Calculated properties

Calculations on MgZnO2 [I41/amd] with an optimally tuned hybrid (PBE-based, with a spin-orbit correction) yield a calculated energy difference ΔE_g between the smallest direct and fundamental band gaps using the optimally tuned (OT) hybrid of 1.10 eV.